single gas-phase pair of neutral Ba and Hg atoms, lowest electronic state found, classical scattering, repulsive part of the potential, vs. center-of-mass energy / scalar-relativistic CCSD(T) (remark: not checked against measurements; less sure, as one determinant describes the pair poorly) / MTCS at 1000 eV 2.34 Å² / MTCS at 3000 eV 1.31 Å²
TiI4 on am-SiO2 with a surface OH concentration of 4.1×10¹⁴ cm⁻², molecular adsorption, coverage 0.69 nm⁻² / r2SCAN+rVV10 (remark: one small patch, and a learned potential made the glass; the surface is metastable, as it has a lower form) / adsorbate charge state from Bader charge analysis (net charge, electron gain negative) -0.02 e / shift in the local vacuum level above the surface upon adsorption 0.74 eV
bilayer van der Waals heterostructure of MgCl2 on H-MoTe2 in the antiparallel AbA BaC configuration, stacking order: bottom → top, anions: uppercase, in-plane lattices: strained to match / rev-vdW-DF2 (remark: not checked against measurements) / valence-band maximum (VBM) vs. vacuum above the slab -4.968 eV / CB edge position vs. top vacuum level -3.900 eV
SiHCl2/Cu(111) / rev-vdW-DF2 / minimum adsorbate–surface Si–Cu distance 2.28 angstrom / minimum adsorbate–surface H–Cu distance 1.73 angstrom / Cl–Si bond length in the adsorbate 2.09 angstrom / Si–H bond length in the adsorbate 1.61 angstrom
monoclinic ZrO2, complex formed by a F interstitial defect and a H interstitial defect, charge +1, spin 1/2, about C1 symmetry, nucleus: O with 1 F at 2.14 Å, 3 Zr at 2.19 to 2.23 Å and 1 O at 2.25 Å, with the most spin / HSE06 / ¹⁷O Fermi contact term -63.1 MHz / ¹⁷O axial hyperfine parameter b with A∥ = a + 2b -116 MHz / electric quadrupole interaction constant eQV_zz/h of O-17 -11.7 MHz / quadrupole asymmetry parameter 0.18 / Voronoi spin population of the atom 0.728 electrons / site-projected net spin of s character (PAW sphere) 0.013 electrons
AlAg2Li (Fm-3m) / PBEsol (remark: not checked against measurements) / electron-phonon coupling constant λ 0.282 / electron–phonon transport coupling parameter 0.295 / ωln (log-averaged phonon frequency) 15.4 meV
single Hf atom on a freestanding hexagonal-phase SiO2 bilayer, pristine, as adsorbed, periodic sheet model with 84 atoms / r2SCAN+rVV10 / E_HOMO vs. vacuum level on the side with the atom -5.34 eV / bottom empty electronic level, measured from the vacuum level on the side where the atom sits -4.31 eV
substitutional Ru at the Al site 4.2 Å below the Al/Ni-terminated NiAl(110) surface / rev-vdW-DF2 / vertical offset of Ru above the highest atoms of the clean substrate -4.16 angstrom / distance of Ru from the ideal lattice position 0.01 angstrom / r(Ru–nearest Ni) 2.57 angstrom / r(Ru–nearest Al) 2.78 angstrom / atoms-in-molecules (AIM) charge of ruthenium -0.77 e / maximum host-atom displacement Δr_max 0.10 angstrom